Calculated properties

| compound | space group | case | method | remark | result |
|---|---|---|---|---|---|
| reaction Si2H6* + Cl* → SiH3SiH2* + HCl* on Si-terminated MnP-type RhSi(011) (axes b < a < c) precovered with 8.8 Cl per nm² | - | simulation cell of 1.58 nm² in the surface plane | rev-vdW-DF2 | not checked against measurements; an adsorbed state may be short-lived | ΔrE for separately adsorbed species -0.38 eV |
| bare Cu2O (111) substrate | - | C atom (in C8H21N2Si; bonded to 3 H and C; one of 4 alike) of reacted SiH2(NEt2)2 (split into C8H21N2Si (on Cu and O) and H (on Cu)), 0.81 nm⁻² coverage | r²SCAN ΔSCF on r²SCAN+rVV10 geometries | its lab check passed, but had no case like this; another termination may be more stable; the surface is metastable, as it has a lower form; includes a rearrangement of the slab; other products may be lower | EB(C 1s) (adsorbate-free surface E_vac = 0, calibrated to one experimental line) 290.54 eV |
| bare W(110) surface | - | band of the up-and-down vibration of H bonded to three W (mixed with the in-plane vibration of H bonded to three W; one mode per cell) at the reacting site after the step aniline → NHPh* + H* (aniline dissociates at a bond to H), lateral cell size 1.1 nm² | r²SCAN+rVV10 | the product may have lower forms | weight of the assigned motion in the band 51 % |
| V_O–H complex near the interface of Al2O3 with As-terminated In0.5Ga0.5As(001) | - | located 2.8 Å into the amorphous Al2O3 film from interface 1, the upper As-terminated (001) In0.5Ga0.5As surface | HISS | one site in one model; shallow levels aren't counted | stable charge state across the In0.5Ga0.5As band gap 1 e |
| aqueous Ge–O bond-breaking reaction between H2O and Ge(OH)3-OSiH3 (a molecular model of the oxide of SiGe) | - | no further explicit waters, etchant at 1 mol/L, direct path with no adduct | DLPNO-CCSD(T)/CBS//B3LYP-D4 plus ωB97M-V/SMD solvation | this method missed its lab check; the change with temperature is unreliable | common logarithm of the transition-state theory (TST) rate per bond per second in pure water at 80 °C -6.1; common logarithm of the transition-state theory (TST) rate per bond per second in pure water at 160 °C -3.6 |
| Cu | Fm-3m | adsorbed atomic Si on the (100) surface, unreconstructed, with the step along [011], on the vicinal (9 -1 1) surface with terraces 11.4 Å wide, one Si per 7.6 Å of step, with Si at the step, bonded to 2 Cu of the step's edge and 2 Cu of the terrace | GGA-PBEsol | not checked against measurements; on a coarse k-mesh; may be a saddle | energy above the most favorable binding site at the step 0.38 eV |
| amorphous In-Zn-O with In:Zn = 1:3 | - | O atom (bonded to 1 In and 3 Zn; 3.44 Å from the defect) at an O vacancy (charge +2; the missing O was bonded to 4 Zn; nearest metals Zn at 2.2 Å, Zn at 2.4 Å, Zn at 2.5 Å, Zn at 2.8 Å and Zn at 3.5 Å) | LAK on r²SCAN geometries | such values missed their lab check; a learned potential made the glass; the sign means little, as η is near 1 | nuclear quadrupole coupling constant C_Q of ¹⁷O -2.11 MHz |
| product complex of the gas-phase ligand exchange Rh(C2H4)2(acac) + SiH2Cl2 → Rh(C2H4)2Cl + SiH2ClOC(CH3)(CHC(CH3)(O)) | - | singlet; acac: acetylacetonate | ωB97X-D3(BJ) | - | molar entropy at 298 K and 1 bar referenced to the isolated reactants -167.5 J/(mol K); Rh–Cl bond length (additional bond between the reactants) 2.45 Å; Mayer bond order (MBO) of the additional Rh–Cl bond linking the reactants 0.43; sum of Hirshfeld charges on the atoms of the first reactant 0.27 e |
| the transition state in the aqueous cleavage of the Sn-O bond of Sn(OH)3-OSn(OH)3 (a cluster model of SnO2) by water | - | 6 further explicit waters, in pure water, hydrolysis; at this point: Sn-O breaks | ωB97M-V/SMD//B3LYP-D4 | - | WBI(Sn–O_leaving) 0.05; partial charge on the central Sn from IAO population analysis 1.97 e; leaving-oxygen IAO charge -0.89 e |
| amorphous In-Ga-Zn oxide (In:Ga:Zn = 1:3:6) | - | O atom (bonded to 1 In, 1 Ga and 2 Zn; to 1 Ga and 2 Zn without the defect; 3.84 Å from the defect) at an O vacancy (charge +2; the missing O was bonded to 1 Ga and 3 Zn; nearest metals Zn at 1.7 Å, Ga at 2.3 Å, Ga at 2.6 Å, Zn at 2.8 Å and Zn at 2.8 Å) | HSE06 on r²SCAN geometries | such values missed their lab check; a learned potential made the glass; includes a lasting rearrangement of the glass | nuclear quadrupole coupling constant C_Q of ¹⁷O 2.11 MHz |
| zinc-blende AlAs | F-43m | O_As–v_Al pair, lowest-energy configuration for each charge state | r2SCAN meta-GGA | not checked against measurements | (−/2−) charge transition level above the VBM 0.88 eV; shift per unit pressure of the (-1/-2) defect level measured from the valence band edge, ET − EV -5 meV/GPa; pressure dependence of the (-1/-2) level depth below EC, d(EC − ET)/dP -14 meV/GPa |
| amorphous In-Ga-Zn-O (In:Ga:Zn = 3:2:1) | - | In atom (bonded to 5 O; 3.59 Å from the defect) at interstitial H (charge +1; as a hydroxyl; nearest metals Zn at 2.4 Å, Ga at 2.5 Å, Zn at 2.5 Å, In at 2.9 Å and In at 3.1 Å) | r2SCAN meta-GGA | such values missed their lab check, which had only other elements; a learned potential made the glass | C_Q(¹¹⁵In) 283 MHz; EFG asymmetry parameter η 0.55 |